crystal  space group  case  functional  remark  substitutional energy [eV]
Cd5S3Se3Zn  P3m1, trigonal  Cl on the S site (Cl_S) (next to 4 Cd), substituted fraction x = 1/9  PBE  doubtful: it includes the strain energy of another functional's geometry  0.33
Ac2BrClO2  P4mm, tetragonal  Se on the Cl site (Se_Cl), substituted fraction x = 1/4  PBEsol  -  3.08
yttrium nitride (YN)  P63/mmc, hexagonal  C on the N site (C_N), substituted fraction x = 1/24  MACE-MPA-0 (machine-learned potential)  -  3.89
S3Se5Sn3Ti  P3m1, trigonal  Ga on the Sn site (Ga_Sn) (site 1 of 3), substituted fraction x = 1/9  PBE+D3(BJ)  -  0.47
iron indium sulfide (FeIn2S4)  I41/amd, tetragonal  O on the S site (O_S), substituted fraction x = 1/16  PBEsol  -  -0.96
B1 lithium chloride  -  Mg on the Li site (Mg_Li), substituted fraction x = 1/27  LDA  doubtful: it includes the strain energy of another functional's geometry  3.22
Heusler LiAg2In  Fm-3m  Mg substituting for Ag, 1 in 16  vdW-DF-C09  doubtful: it includes the strain energy of another functional's geometry  0.05
AgLi2Sb  Cmcm, orthorhombic  Te on the Sb site (Te_Sb), substituted fraction x = 1/8  WC  doubtful: it includes the strain energy of another functional's geometry  -0.41
fcc niobium dihydride  -  F on the H site (F_H), substituted fraction x = 1/16  r2SCAN  -  -1.97
cubic ruthenium ditelluride  -  I on the Te site (I_Te), substituted fraction x = 1/16  MACE-MPA-0 (machine-learned potential)  -  1.21
W2MoSi6  C222  Nb substituting for Mo, 1 in 4  PBE  doubtful: it includes the strain energy of another functional's geometry  -0.37
Ge7Sn  Pmm2, orthorhombic  Ga on the Sn site (Ga_Sn), substituted fraction x = 1/4  PBEsol  doubtful: it includes the strain energy of another functional's geometry  -0.09